According to r2SCAN, orthorhombic Zr<sub>8</sub>TiTa<sub>3</sub>Pd<sub>32</sub>Al<sub>14</sub> (No. 35) has a mass density of 9.24 g/cm3, a signed distance to the hull of all other phases (positive above) of 51 meV per atom, a cohesive energy (E<sub>coh</sub>) of 5.19 eV atom⁻¹ and a total DOS at the Fermi energy of 0.43 per eV per atom.